Calculated properties

Task: estimate the HSE06 hybrid DFT result for a Zr_Al center in aluminium nitride (AlN) (charge -1, spin 1, about C3v symmetry, nucleus: N with 4 Al at 1.92 to 1.93 Å and 1 Zr at 2.66 Å, 2.66 Å from the atom with the most spin).
Answer: isotropic ¹⁴N hyperfine coupling a -1.21 MHz, axial ¹⁴N hyperfine coupling b (A∥ = a + 2b) -0.74 MHz, quadrupole coupling eQVzz/h of ¹⁴N 0.81 MHz, field-gradient asymmetry η 0.00, net spin on the atom (in its Voronoi cell) 0.065 electrons and net s spin on the atom (in its PAW sphere) -0.001 electrons

Q: What does PBEsol on HSE06 geometries give for N on B's site next to a vacancy of B in h-BN (P63/mmc) (at the measured lattice, charge +1, spin 1, about C2v symmetry, nucleus: N with 2 N at 1.36 to 1.39 Å, part of the defect and with the most spin, mean of 2 alike)?
A: The isotropic ¹⁴N hyperfine coupling a is 9.65 MHz, the axial ¹⁴N hyperfine coupling b (A∥ = a + 2b) is 15.5 MHz, the quadrupole coupling eQVzz/h of ¹⁴N is 4.36 MHz and the net spin on the atom (in its Voronoi cell) is 0.534 electrons.

Task: estimate the r2SCAN on HSE06 geometries result for the P_N–Mn_Ga complex in gallium mononitride (GaN) (charge 0, spin 2, about C3v symmetry, nucleus: N with 4 Ga at 1.98 to 2.01 Å, 2.65 Å from the atom with the most spin) (remark: in a test radical the isotropic part was over 25% off the all-electron value).
Answer: isotropic ¹⁴N hyperfine coupling a 1.06 MHz and axial ¹⁴N hyperfine coupling b (A∥ = a + 2b) 0.21 MHz